Computed values

## Zn2AlSbN4 (space group Pc)
hybrid DFT (HSE06) results
theoretical band gap: 2.59 eV